Relaxed structures from a DFT study of an ordered monolayer of the alkyne C20H38 (R-C≡CH → RCC* + ½ H2, R = octadecyl) on bare Ta(110)

They can include metastable forms, forms that only their symmetry keeps from distorting, and reference structures, such as a clean host or a free molecule. Many lattices were held, and may come from another functional. Learned potentials proposed many of the starting structures, and made any amorphous part.

A slab (40 C, 74 H and 20 Ta atoms), relaxed in rev-vdW-DF2 with the first 10 atoms held:
134
Lattice="6.6556 5.3786 0 -3.8032 2.6893 0 0 0 54" pbc="T T F"
Ta -1.902 1.345 1
Ta 0.951 1.345 1
Ta 0 4.034 1
Ta 2.852 4.034 1
Ta 1.902 6.723 1
Ta 0 0 3.329
Ta -0.951 2.689 3.329
Ta 1.902 2.689 3.329
Ta 0.951 5.379 3.329
Ta 3.803 5.379 3.329
Ta 0.964 1.339 5.607
Ta -0.002 4.028 5.641
Ta 1.903 6.727 5.636
Ta 4.761 6.712 5.608
Ta 2.842 4.038 5.668
Ta 0.01 0.046 7.96
Ta -0.982 2.658 7.971
Ta 3.777 5.451 8.049
Ta 1.833 2.673 8.052
Ta 0.931 5.388 8.112
C 5.127 4.544 9.249
C -0.674 4.385 9.27
C 0.46 3.62 9.572
C 2.455 6.464 9.561
C 0.883 3.281 11.013
C 2.98 6.384 11.005
H 4.076 6.506 10.991
H 1.984 3.308 11.065
H 0.611 2.23 11.225
H 2.802 5.366 11.399
H -0.427 0.355 11.475
H 0.379 5.246 11.784
C 2.377 7.425 11.952
C 0.31 4.19 12.106
H 5.105 4.529 12.109
H -0.768 3.982 12.251
H -2.491 2.39 13.103
H 2.155 4.199 13.219
C 3.115 7.463 13.287
C 1.082 3.998 13.414
H 1.036 2.935 13.721
H 3.174 6.44 13.708
H -0.479 1.339 13.895
H 0.57 5.935 14.237
C -0.353 0.328 14.329
C 0.624 4.881 14.574
H 5.283 5.36 14.586
H -0.407 4.608 14.873
H -2.294 3.47 15.314
H 2.582 5.066 15.467
C 0.502 0.411 15.591
C 1.558 4.784 15.782
H 3.515 7.457 15.987
H 1.63 3.728 16.109
H -0.236 2.317 16.321
H 4.827 4.013 16.631
C -0.059 1.294 16.706
H -1.05 0.913 17.023
C 1.144 5.654 16.967
H 0.145 5.338 17.327
H 1.87 1.726 17.573
H 3.136 5.935 17.761
C 0.882 1.35 17.909
C 2.142 5.605 18.124
H -2.736 3.009 18.271
H 2.278 4.555 18.45
H 0.215 3.246 18.723
H 5.384 4.817 18.995
C 0.395 2.211 19.073
C 1.736 6.46 19.324
H -0.586 1.837 19.429
H 0.754 6.116 19.705
H 2.369 2.594 19.865
H 3.74 6.78 20.076
C 1.39 2.226 20.234
C 2.759 6.431 20.459
H -2.231 3.876 20.571
H 2.92 5.385 20.784
H 0.768 4.115 21.097
H 5.989 5.637 21.337
C 0.956 3.074 21.428
C 2.359 7.282 21.664
H -0.015 2.701 21.813
H 5.188 4.237 22.056
H 2.953 3.446 22.169
H -2.292 2.253 22.398
C 1.984 3.075 22.559
C 3.393 7.266 22.789
H 2.173 2.033 22.883
H 3.574 6.222 23.109
H 1.387 4.958 23.448
H -0.055 1.081 23.678
C 1.575 3.915 23.768
C -3.669 2.728 23.999
H 0.608 3.543 24.163
H 5.824 5.045 24.394
H 3.58 4.279 24.492
H -1.664 3.096 24.725
C 2.615 3.904 24.888
C -2.63 2.722 25.12
H 2.807 2.859 25.201
H 4.217 7.057 25.439
H 2.02 5.778 25.795
H 0.567 1.91 26.014
C 2.214 4.734 26.107
C 0.766 0.868 26.333
H 1.252 4.355 26.506
H -0.196 0.488 26.731
H 4.223 5.103 26.819
H -1.035 3.95 27.053
C 3.263 4.72 27.219
C -1.993 3.556 27.448
H 3.462 3.674 27.524
H -1.784 2.512 27.753
H 2.659 6.585 28.139
H 1.185 2.724 28.373
C 2.865 5.541 28.445
C 1.397 1.679 28.674
H 1.909 5.153 28.85
H 0.441 1.282 29.071
H 4.872 5.929 29.141
H -0.414 4.789 29.395
C 3.922 5.535 29.55
C -1.358 4.363 29.787
H 4.133 4.492 29.849
H -1.125 3.318 30.062
H 3.304 7.398 30.506
H 1.78 3.498 30.785
C 3.513 6.35 30.777
C 2.007 2.447 31.03
H 2.599 5.939 31.238
H 1.095 2.006 31.468
H 4.302 6.352 31.546
H 2.786 2.445 31.808

A slab (40 C, 74 H and 20 Ta atoms), relaxed in rev-vdW-DF2 with the first 10 atoms held:
134
Lattice="-6.6556 2.6893 0 -0.9508 -5.3786 0 0 0 54" pbc="T T F"
Ta -2.852 -4.034 1
Ta -6.656 -1.345 1
Ta -3.803 -1.345 1
Ta -0.951 -1.345 1
Ta -4.754 1.345 1
Ta -4.754 -2.689 3.329
Ta -1.902 -2.689 3.329
Ta -5.705 0 3.329
Ta -2.852 0 3.329
Ta 0 0 3.329
Ta -2.834 -4.039 5.612
Ta -3.834 -1.359 5.61
Ta -6.671 -1.33 5.685
Ta -0.945 -1.338 5.671
Ta -4.751 1.365 5.652
Ta -2.828 -0.112 7.811
Ta -0.995 -5.299 8.055
Ta -1.926 -2.757 8.073
Ta -4.814 -2.597 8.068
Ta -5.6 0.226 8.101
C -3.389 -3.864 9.149
C -6.08 -1.595 9.289
C -3.71 1.028 9.536
C -7.139 -0.787 9.632
H -1.963 -2.734 11.034
C -4.211 0.948 10.971
H -5.303 1.105 10.995
C -0.968 -3.215 11.052
H -4.339 -1.202 11.218
H -0.638 0.112 11.312
H -4.73 -3.566 11.515
H -6.943 0.2 11.536
H -2.794 -0.511 11.747
C -3.887 -0.338 11.743
C -1.013 -4.502 11.875
H -6.64 -2.207 11.962
H -5.493 0.027 13.145
H -2.678 -4.019 13.17
C -4.421 -0.247 13.178
C -1.616 -4.317 13.262
H -4.761 -2.362 13.498
H -1.049 -1.04 13.599
H -3.918 0.591 13.7
H -1.107 -3.479 13.778
C -4.273 -1.516 14.019
H -3.204 -1.787 14.108
C -0.55 -0.198 14.119
H -6.139 2.206 14.206
H -5.95 -1.084 15.316
C -4.883 -1.363 15.416
H -2.215 0.237 15.429
C -1.147 -0.036 15.514
H -5.255 -3.465 15.78
H -1.496 -2.14 15.874
H -4.398 -0.512 15.933
H -1.607 -4.561 16.023
C -4.77 -2.611 16.293
H -3.704 -2.889 16.404
C -1.011 -1.284 16.384
H -6.597 1.135 16.478
H -6.462 -2.156 17.565
C -5.396 -2.433 17.678
H -2.688 -0.837 17.672
C -1.62 -1.112 17.773
H -1.981 -3.211 18.147
H -4.818 0.849 18.064
H -4.915 -1.574 18.188
H -1.135 -0.255 18.28
C -4.335 1.708 18.57
H -4.22 -3.947 18.684
C -1.499 -2.352 18.655
H -7.087 0.063 18.765
H -6.026 2.175 19.84
H -3.189 -1.885 19.921
C -2.123 -2.166 20.036
C -4.961 1.897 19.954
H -2.505 -4.259 20.423
H -5.34 -0.197 20.351
H -5.428 -2.622 20.458
H -1.639 -1.308 20.543
C -2.018 -3.401 20.927
C -4.853 0.663 20.852
H -0.954 -3.683 21.044
H -3.788 0.383 20.965
H -6.541 1.147 22.119
H -3.71 -2.918 22.187
C -5.477 0.862 22.234
C -2.646 -3.203 22.306
H -5.872 -1.227 22.644
H -2.09 0.087 22.708
H -4.988 1.722 22.734
H -2.159 -2.344 22.808
C -5.378 -0.367 23.139
C -2.548 -4.433 23.206
H -1.485 -4.72 23.323
H -4.315 -0.656 23.254
H -7.06 0.143 24.401
H -4.234 -3.927 24.464
C -5.999 -0.152 24.519
C -3.173 -4.22 24.584
H -6.419 -2.232 24.951
H -2.641 -0.922 25.008
H -5.502 0.707 25.013
H -2.678 -3.361 25.079
C -5.914 -1.373 25.436
C -2.134 -0.065 25.495
H -4.855 -1.673 25.554
H -1.074 -0.365 25.608
H -0.933 -3.511 26.689
C -6.534 -1.133 26.813
H -3.805 0.481 26.755
C -2.749 0.171 26.873
H -3.203 -1.896 27.32
H -6.023 -0.277 27.297
H -6.044 2.18 27.266
H -3.187 -4.352 27.357
C -6.473 -2.346 27.742
C -2.68 -1.044 27.797
H -5.42 -2.666 27.864
H -1.626 -1.363 27.911
H -1.476 -4.427 28.982
H -4.332 -0.442 29.049
C -7.09 -2.08 29.117
C -3.289 -0.786 29.176
H -3.786 -2.861 29.626
H -6.555 -1.24 29.599
H -6.643 1.228 29.582
H -2.75 0.05 29.66
C -6.113 2.081 30.04
C -3.258 -2.011 30.09
H -5.08 1.757 30.245
H -2.223 -2.333 30.289
H -6.597 2.294 31.006
H -3.739 -1.807 31.059

A slab (20 Ta atoms), relaxed in rev-vdW-DF2 with the first 10 atoms held:
20
Lattice="-6.6556 2.6893 0 -0.9508 -5.3786 0 0 0 54" pbc="T T F"
Ta -2.852 -4.034 1
Ta -6.656 -1.345 1
Ta -3.803 -1.345 1
Ta -0.951 -1.345 1
Ta -4.754 1.345 1
Ta -4.754 -2.689 3.329
Ta -1.902 -2.689 3.329
Ta -5.705 0 3.329
Ta -2.852 0 3.329
Ta 0 0 3.329
Ta -2.852 -4.034 5.657
Ta -6.655 -1.345 5.657
Ta -3.803 -1.344 5.657
Ta -0.95 -1.344 5.658
Ta -4.754 1.345 5.658
Ta -0.951 -5.378 7.903
Ta -4.751 -2.691 7.903
Ta -1.901 -2.69 7.904
Ta -5.703 -0.001 7.902
Ta -2.85 -0.001 7.905

A slab (40 C, 74 H and 20 Ta atoms), relaxed in rev-vdW-DF2 with the first 10 atoms held:
134
Lattice="6.6556 5.3786 0 -3.8032 2.6893 0 0 0 54" pbc="T T F"
Ta -1.902 1.345 1
Ta 0.951 1.345 1
Ta 0 4.034 1
Ta 2.852 4.034 1
Ta 1.902 6.723 1
Ta 0 0 3.329
Ta -0.951 2.689 3.329
Ta 1.902 2.689 3.329
Ta 0.951 5.379 3.329
Ta 3.803 5.379 3.329
Ta 0.003 4.031 5.635
Ta 2.858 4.034 5.61
Ta 1.898 6.726 5.608
Ta 4.747 6.726 5.639
Ta 0.947 1.344 5.656
Ta 0.975 5.406 7.938
Ta 3.783 5.354 7.954
Ta -0.96 2.694 8.085
Ta 1.955 2.692 8.054
Ta 6.589 5.377 8.061
C 0.657 3.662 9.256
C 4.081 7.093 9.271
C -0.431 4.489 9.563
C 5.194 6.302 9.579
H 2.848 3.303 11.023
C -0.725 4.914 11.012
C 5.622 6.021 11.031
H 0.014 0.971 11.147
H 5.636 4.928 11.195
H -1.651 4.412 11.353
H 1.354 5.053 11.605
H -1.988 2.397 11.862
C 0.409 4.628 11.999
H 0.572 3.537 12.079
H 3.742 6.287 12.093
C 4.769 6.702 12.104
H 3.814 3.635 13.271
H -0.204 1.514 13.434
C 0.109 5.225 13.372
C -1.258 1.172 13.488
H -0.88 4.867 13.72
H 5.447 5.478 13.763
H 2.153 5.244 14.094
H -2.05 3.016 14.292
C 1.154 4.911 14.442
C -1.96 1.956 14.598
H 1.23 3.815 14.578
H 3.659 6.968 14.727
H 4.566 3.984 15.626
H -0.158 2.195 15.758
C 0.828 5.577 15.777
C -1.207 1.878 15.926
H -0.185 5.262 16.101
H -1.149 0.821 16.254
H 2.841 5.588 16.584
H -1.878 3.779 16.716
C 1.822 5.29 16.902
C -1.8 2.726 17.052
H 1.871 4.199 17.091
H -2.836 2.399 17.267
H 5.19 4.421 17.979
H 0.08 2.962 18.085
C 1.456 6.024 18.192
C -0.959 2.66 18.326
H 0.438 5.719 18.508
H -0.889 1.606 18.665
H 3.452 6.091 19.032
H 2.248 1.89 19.137
C 2.429 5.809 19.35
C -1.473 3.527 19.475
H 2.479 4.731 19.604
H -2.5 3.216 19.748
H 5.771 4.998 20.312
H 0.461 3.749 20.416
C 2.04 6.615 20.589
C -0.568 3.459 20.706
H 1.02 6.324 20.91
H -0.495 2.406 21.048
H 4.026 6.744 21.444
H 2.7 2.699 21.531
C 3.002 6.47 21.766
C -1.026 4.336 21.871
H 3.059 5.406 22.073
H -2.049 4.044 22.179
H -0.324 0.321 22.643
H 0.938 4.539 22.758
C 2.599 7.329 22.964
C -0.086 4.259 23.075
H 5.38 4.361 23.289
H -0.014 3.207 23.416
H -2.078 2.12 23.827
H 3.225 3.507 23.91
C -0.51 5.142 24.248
C 3.554 7.227 24.152
H 3.616 6.172 24.487
H 2.27 2.175 24.569
H 0.223 1.097 24.987
H 1.463 5.327 25.118
C -3.515 2.733 25.327
C 0.44 5.052 25.442
H 5.919 5.151 25.648
H 0.508 3.998 25.777
H -1.545 2.918 26.206
H 3.764 4.298 26.287
C -2.57 2.646 26.524
C 3.83 3.243 26.62
H 2.807 2.968 26.943
H 4.148 6.972 26.866
H 0.752 1.897 27.353
H 2 6.116 27.494
C 0.809 0.844 27.694
C 0.977 5.836 27.813
H -0.22 0.576 28.003
H 1.047 4.78 28.142
H -1.033 3.71 28.596
H 4.286 5.074 28.667
C -2.062 3.439 28.901
C 4.358 4.018 28.996
H -2.005 2.384 29.237
H 3.336 3.734 29.314
H 1.277 2.686 29.739
H 2.519 6.914 29.876
C 1.306 1.631 30.072
C 1.502 6.614 30.193
H 0.267 1.377 30.351
H 1.587 5.557 30.509
H -0.547 4.442 31.047
H 4.765 5.842 31.087
C -1.591 4.186 31.295
C 4.856 4.781 31.377
H -1.594 3.151 31.677
H 3.869 4.457 31.747
H 1.889 2.157 32.115
H 5.567 4.723 32.216

A slab (20 C, 37 H and 12 Ta atoms), relaxed in rev-vdW-DF2 with the first 6 atoms held:
69
Lattice="4.754 2.6893 0 -3.8032 2.6893 0 0 0 54" pbc="T T F"
Ta -1.902 1.345 1
Ta 0.951 1.345 1
Ta 0 4.034 1
Ta 0 0 3.329
Ta -0.951 2.689 3.329
Ta 1.902 2.689 3.329
Ta 0.957 1.337 5.639
Ta 0.011 4.033 5.641
Ta -1.896 1.344 5.662
Ta -0.039 0.031 8.05
Ta -0.932 2.726 7.98
Ta 1.871 2.661 7.973
C 2.254 4.455 9.209
C -1.392 0.985 9.538
H 2.41 1.596 10.997
C 3.654 3.361 11.016
H -0.131 0.159 11.116
H -1.019 1.631 11.567
C 2.546 2.499 11.629
H 1.583 3.047 11.58
H -2.239 3.007 13.02
C 2.834 2.071 13.067
H -0.011 4.203 13.098
H 0.768 1.767 13.641
C 1.724 1.206 13.664
H 2.988 2.968 13.699
H 1.681 4.381 15.044
H -0.839 2.873 15.113
C -1.792 3.437 15.094
H -0.053 0.453 15.678
H 2.176 1.635 15.738
C -2.904 2.575 15.692
H -1.662 1.539 17.131
C -2.613 2.108 17.118
H 0.858 3.052 17.07
C 1.029 3.936 17.716
H 0.077 4.504 17.703
H -2.442 2.991 17.765
H 0.035 1.726 19.099
C 1.321 3.47 19.142
H 2.271 2.9 19.155
C 0.208 2.61 19.744
H -0.743 3.18 19.732
H 1.493 4.353 19.788
H 3.975 3.088 21.128
H 1.454 1.578 21.183
C 0.502 2.145 21.17
C -0.609 1.285 21.772
H -1.561 1.852 21.758
H 0.673 3.03 21.816
C -0.315 0.824 23.2
H -3.165 2.948 23.215
H -0.64 4.451 23.168
H -0.146 1.711 23.843
C 3.331 2.652 23.807
H 2.377 3.216 23.79
C 3.63 2.202 25.237
H -1.445 3.137 25.235
H 0.78 4.326 25.251
H 1.57 1.909 25.835
H 3.804 3.095 25.869
C -1.278 4.038 25.859
H -2.263 1.841 27.318
H -0.025 3.048 27.317
C -0.979 3.608 27.296
H 0.759 0.62 27.94
H 2.989 1.819 27.917
C -2.09 2.756 27.91
H -1.848 2.45 28.94

A slab (20 C, 37 H and 12 Ta atoms), relaxed in rev-vdW-DF2 with the first 6 atoms held:
69
Lattice="4.754 2.6893 0 -3.8032 2.6893 0 0 0 54" pbc="T T F"
Ta -1.902 1.345 1
Ta 0.951 1.345 1
Ta 0 4.034 1
Ta 0 0 3.329
Ta -0.951 2.689 3.329
Ta 1.902 2.689 3.329
Ta -1.896 1.348 5.631
Ta 0.001 4.03 5.643
Ta 0.948 1.345 5.657
Ta -1.007 2.715 8.046
Ta 1.909 2.733 7.961
Ta 4.713 2.669 7.982
C 0.35 1.784 9.208
C 1.452 0.992 9.534
C -2.034 3.39 11.013
H 0.053 3.951 11.018
H -1.821 2.313 11.13
H 2.762 2.581 11.479
H 0.857 0.918 11.603
C -0.861 4.182 11.598
C -0.644 3.832 13.072
H 1.5 4.115 13.092
H -0.595 2.728 13.169
H 4.39 2.848 13.614
H 2.275 1.457 13.662
C 0.621 4.431 13.687
H -1.774 1.491 15.147
C 0.822 4.019 15.145
H 0.802 2.912 15.213
H -2.603 2.949 15.703
H -0.036 4.371 15.751
C 2.125 4.531 15.758
H -0.27 1.507 17.198
C 2.322 4.088 17.207
H 2.271 2.982 17.26
C -1.113 1.872 17.817
H -1.061 2.978 17.771
H 1.478 4.456 17.823
H 1.249 1.498 19.241
C -0.915 1.414 19.262
H 3.775 2.997 19.307
H 0.476 2.974 19.825
H -1.752 1.787 19.884
C 0.413 1.868 19.867
C 0.615 1.403 21.308
H -3.256 2.987 21.35
H -1.024 4.17 21.286
H -0.218 1.776 21.935
C 1.945 1.851 21.914
H 2.012 2.957 21.876
H 0.506 4.149 23.342
C 2.145 1.38 23.354
H -1.726 2.964 23.39
H 3.538 2.932 23.935
H 1.309 1.75 23.98
C -0.332 4.516 23.967
H -0.198 2.931 25.434
C -0.141 4.038 25.406
H 2.023 4.14 25.42
H 0.275 0.223 26.008
H 2.816 1.706 26.024
C 1.173 4.495 26.036
H -1.219 1.481 27.522
H 1.326 2.911 27.498
C 1.358 4.016 27.476
C -2.093 1.82 28.104
H -2.061 2.922 28.132
H 0.499 4.355 28.085
H -1.972 1.455 29.136

A slab (20 C, 37 H and 12 Ta atoms), relaxed in rev-vdW-DF2 with the first 6 atoms held:
69
Lattice="4.754 2.6893 0 -3.8032 2.6893 0 0 0 54" pbc="T T F"
Ta -1.902 1.345 1
Ta 0.951 1.345 1
Ta 0 4.034 1
Ta 0 0 3.329
Ta -0.951 2.689 3.329
Ta 1.902 2.689 3.329
Ta 0.944 1.341 5.637
Ta -0.004 4.037 5.641
Ta 2.851 4.032 5.661
Ta 1.889 2.642 7.967
Ta -0.921 2.708 7.979
Ta 0.997 5.342 8.045
C 3.451 3.596 9.209
C 2.347 4.382 9.535
H 0.732 2.771 10.943
C 1.935 4.564 11.006
H -3.628 2.617 11.082
H -1.954 2.279 11.569
C 1.476 3.238 11.624
H 2.328 2.532 11.666
H -0.126 1.467 12.904
H -0.04 4.06 12.92
C 0.848 3.402 13.006
C 0.437 2.072 13.642
H 1.552 3.93 13.68
H 1.349 1.492 13.875
H -1.381 2.686 14.624
C -0.409 2.237 14.904
H 3.812 2.825 14.951
H 0.076 2.965 15.582
C -0.662 0.934 15.665
H 0.279 0.606 16.144
H 2.036 3.971 16.214
C 2.994 3.754 16.722
H 2.701 1.625 16.971
H -1.55 1.944 17.362
C 2.822 2.521 17.609
H 0.697 2.709 17.962
H 3.747 2.359 18.194
C 1.626 2.625 18.557
H -2.342 3.194 18.952
H 1.7 3.567 19.136
C 1.503 1.451 19.526
H -0.64 1.56 19.819
H 2.419 1.389 20.145
C 0.278 1.535 20.437
H 1.127 4.802 20.89
H 0.297 2.497 20.988
C 0.189 0.385 21.438
H 2.798 3.137 21.743
H -2.695 3.055 22.055
C 3.721 3.144 22.354
H -0.124 3.725 22.836
H -1.035 1.424 22.89
C -0.132 4.695 23.372
H 1.529 2.004 23.702
H 0.795 4.708 23.978
C 2.459 2.054 24.302
H -1.296 2.646 24.827
H 2.431 3.035 24.816
C -1.345 3.625 25.344
H 0.32 0.888 25.669
H -0.42 3.691 25.95
C 1.244 0.951 26.274
H 1.196 1.925 26.796
H 2.236 4.213 26.805
C -2.536 2.509 27.301
H -1.64 2.572 27.941
H -3.421 2.537 27.957

A slab (40 C, 74 H and 28 Ta atoms), relaxed in rev-vdW-DF2 with the first 14 atoms held:
142
Lattice="-9.5081 2.6893 0 -0.9508 -5.3786 0 0 0 54" pbc="T T F"
Ta -2.852 -4.034 1
Ta -9.508 -1.345 1
Ta -6.656 -1.345 1
Ta -3.803 -1.345 1
Ta -0.951 -1.345 1
Ta -7.606 1.345 1
Ta -4.754 1.345 1
Ta -7.606 -2.689 3.329
Ta -4.754 -2.689 3.329
Ta -1.902 -2.689 3.329
Ta -8.557 0 3.329
Ta -5.705 0 3.329
Ta -2.852 0 3.329
Ta 0 0 3.329
Ta -6.657 -1.349 5.647
Ta -3.803 -1.338 5.619
Ta -0.949 -1.345 5.632
Ta -7.617 1.341 5.648
Ta -4.769 1.336 5.646
Ta -2.854 -4.029 5.664
Ta -9.503 -1.34 5.658
Ta -4.749 -2.674 7.914
Ta -2.914 0.002 7.94
Ta -1.914 -2.631 7.972
Ta -8.559 0.032 8.003
Ta -5.716 -0.029 7.99
Ta -0.063 -0.006 7.966
Ta -7.656 -2.68 8.076
C -0.641 -3.597 9.224
C -6.28 -3.604 9.251
C -4.2 0.983 9.442
C -9.059 -1.729 9.541
H -2.579 0.024 10.526
H -3.324 -2.837 10.628
C -3.456 0.69 10.735
C -8.719 -2.057 11.01
H -6.843 -1.003 10.973
H -8.29 -3.07 11.076
C -3.889 -3.408 11.397
H -4.103 0.108 11.417
H -9.663 -2.061 11.59
C -7.736 -1.061 11.628
H -8.183 -0.046 11.634
H -4.75 -2.769 11.678
H -1.411 -2.243 12.155
H -2.309 -4.512 12.377
C -2.982 -3.66 12.599
H -5.357 -0.537 12.848
H -6.911 -2.495 13.018
C -2.127 -2.447 12.977
C -7.293 -1.453 13.038
H -2.767 -1.547 13.057
H -3.591 -3.97 13.469
C -6.2 -0.528 13.567
H -6.573 0.516 13.577
H -8.159 -1.456 13.727
H -9.055 1.096 13.82
H -0.877 -3.648 14.267
C -1.374 -2.658 14.291
C -0.326 -1.59 14.609
H -0.792 -0.586 14.573
H -3.674 -0.13 14.599
H -5.338 -1.947 14.958
C -5.66 -0.886 14.951
H -2.106 -2.71 15.123
C -4.482 0.004 15.344
H -4.79 1.067 15.267
H -7.25 1.751 15.545
H -6.466 -0.803 15.705
H -8.803 -0.157 16.035
C -9.188 0.881 15.978
H -9.367 -2.488 16.23
H -1.926 0.481 16.29
C -8.05 1.848 16.306
C -3.912 -0.25 16.737
H -0.459 -1.734 16.762
H -3.606 -1.311 16.824
H -3.973 -3.668 16.93
C -2.717 0.651 17.047
H -6.428 -3 17.281
H -4.701 -0.096 17.498
C -7.46 1.617 17.699
H -7.137 0.56 17.786
H -7.545 -1.791 17.924
H -1.103 -4.179 17.966
C -7.231 -2.849 18.029
C -2.128 0.451 18.441
H -8.255 1.751 18.459
H -2.207 -2.956 18.604
H -1.812 -0.605 18.56
C -1.89 -4.011 18.727
H -4.67 -2.349 19
H -2.914 0.619 19.202
C -6.665 -3.07 19.432
H -5.416 1.247 19.543
H -5.764 -1.114 19.632
C -5.467 -2.175 19.75
H -8.828 -0.761 19.655
C -1.298 -4.2 20.122
H -0.98 -5.255 20.245
H -7.461 -2.901 20.182
H -0.427 -2.227 20.29
C -9.619 -0.594 20.412
H -2.903 -1.662 20.713
H -2.086 -4.034 20.882
C -4.897 -2.385 21.152
H -4.597 -3.445 21.272
H -4.001 -0.425 21.335
H -7.054 -0.048 21.364
C -3.701 -1.485 21.461
C -9.038 -0.789 21.812
H -5.692 -2.21 21.903
H -8.727 -1.846 21.933
H -8.16 1.179 21.99
C -7.85 0.122 22.115
H -1.149 -0.934 22.438
H -9.833 -0.621 22.564
C -3.135 -1.686 22.866
H -2.826 -2.743 22.987
H -2.261 0.282 23.073
H -5.286 0.653 23.079
C -1.95 -0.776 23.186
C -7.277 -0.073 23.518
H -3.936 -1.519 23.611
H -6.968 -1.129 23.644
H -7.345 -3.483 23.671
C -6.089 0.84 23.818
H -9.86 -2.851 24.176
H -8.074 0.1 24.268
C -1.379 -0.989 24.589
H -1.047 -2.039 24.688
H -4.468 -3.98 24.797
H -1.495 -4.374 24.881
C -0.218 -0.049 24.91
C -5.53 0.673 25.23
H -2.185 -0.854 25.335
H -5.574 -2.731 25.411
H -5.233 -0.382 25.381
C -5.288 -3.792 25.51
H -9.308 2.448 25.911
H -6.333 0.871 25.964
H -4.891 -3.937 26.527

A slab (40 C, 74 H and 28 Ta atoms), relaxed in rev-vdW-DF2 with the first 14 atoms held:
142
Lattice="8.5572 8.0679 0 -3.8032 2.6893 0 0 0 54" pbc="T T F"
Ta -1.902 1.345 1
Ta 0.951 1.345 1
Ta 0 4.034 1
Ta 2.852 4.034 1
Ta 1.902 6.723 1
Ta 4.754 6.723 1
Ta 3.803 9.412 1
Ta 0 0 3.329
Ta -0.951 2.689 3.329
Ta 1.902 2.689 3.329
Ta 0.951 5.379 3.329
Ta 3.803 5.379 3.329
Ta 2.852 8.068 3.329
Ta 5.705 8.068 3.329
Ta -1.897 1.342 5.633
Ta 0.95 1.321 5.606
Ta 2.856 4.064 5.591
Ta -0.005 4.052 5.656
Ta 1.877 6.698 5.688
Ta 4.745 6.707 5.66
Ta 3.812 9.404 5.655
Ta 1.92 2.76 7.818
Ta 5.72 8.065 7.942
Ta -0.863 2.549 7.968
Ta -3.718 2.63 8.014
Ta 3.764 5.322 8.001
Ta 2.813 8.054 8.042
Ta 0.83 5.323 8.078
C -2.317 3.749 9.117
C 4.163 7.127 9.221
C -1.022 4.218 9.509
C 5.292 6.358 9.538
H 1.557 4.289 10.559
H 3.993 9.572 10.63
H 0.831 5.891 10.881
C -0.57 4.233 10.958
C 5.765 6.27 11.003
H 6.709 8.227 11.018
C 0.814 4.823 11.2
H 2.239 7.919 11.245
H -0.59 3.192 11.342
C 6.961 7.182 11.295
H -1.321 4.787 11.558
H 4.923 6.555 11.66
H -2.819 2.026 12.283
H 3.385 4.678 12.285
H 0.121 0.842 12.614
H 2.735 6.291 12.591
C 1.256 4.716 12.661
C 7.447 7.128 12.741
C 2.667 5.235 12.919
C 4.973 10.545 12.946
H 1.19 3.655 12.976
H 3.766 8.757 13.045
H 0.536 5.264 13.3
H 6.68 7.552 13.417
H -0.982 2.537 13.981
H 5.225 5.147 14.029
H -1.737 4.11 14.274
H 4.527 6.745 14.308
C -3.103 2.431 14.395
C 3.088 5.136 14.386
C -1.727 3.055 14.617
H 3.041 4.078 14.714
C 4.487 5.691 14.65
H 5.479 9.444 14.735
H -0.042 0.248 15.044
H 2.354 5.677 15.015
H 0.85 3.044 15.697
H 3.239 8.362 15.749
H 0.132 4.634 15.98
H 6.32 7.261 16.019
C -1.28 2.996 16.077
C 4.909 5.625 16.117
C 0.109 3.58 16.322
H -1.297 1.941 16.42
C 6.299 6.21 16.37
H 1.08 7.261 16.463
H -2.019 3.527 16.709
H 4.166 6.163 16.739
H 2.669 3.549 17.418
H 5.058 8.907 17.455
H 1.959 5.142 17.701
H 8.132 7.805 17.723
C 0.537 3.513 17.788
C 2.927 8.849 17.835
C 1.929 4.087 18.042
H 0.507 2.459 18.13
C 4.314 9.444 18.077
H 2.911 7.798 18.188
H -0.204 4.051 18.412
H 5.987 6.696 18.457
H 0.683 6.742 19.141
H -1.677 1.389 19.163
H -2.406 2.976 19.437
H 3.776 5.645 19.425
C 2.353 4.017 19.508
C 4.749 9.398 19.541
C -2.422 1.924 19.786
H 2.322 2.962 19.849
C 3.746 4.59 19.765
H 4.733 8.347 19.896
H 1.613 4.555 20.133
H 4.005 9.934 20.163
H 0.14 1.93 20.891
H 2.501 7.254 20.869
H 5.584 6.154 21.149
H -0.591 3.515 21.17
C 4.17 4.519 21.231
C -1.995 1.869 21.252
C -0.61 2.46 21.511
C 1.756 7.789 21.491
H 0.34 6.153 21.57
H 6.544 8.884 21.598
H -2.743 2.401 21.872
H 3.426 5.053 21.855
H 1.942 2.474 22.633
H 4.312 7.799 22.603
H 1.199 4.05 22.923
H 3.57 9.378 22.883
C -0.194 2.395 22.98
C 2.177 7.724 22.958
C 3.558 8.322 23.223
H -0.208 1.339 23.317
C 1.185 2.992 23.254
H 2.163 6.669 23.298
H -0.949 2.917 23.599
H 5.229 5.56 23.579
H 6.129 8.391 24.345
H -0.053 5.735 24.383
C 1.599 2.917 24.724
H 2.976 4.609 24.722
C 3.978 8.26 24.692
H 5.35 9.956 24.665
C 5.348 8.888 24.945
H 1.6 1.858 25.046
C 2.97 3.538 24.987
H 3.984 7.204 25.023
H 0.835 3.422 25.343
H 3.214 8.768 25.31
H 3.262 3.454 26.046
H 5.641 8.819 26.004
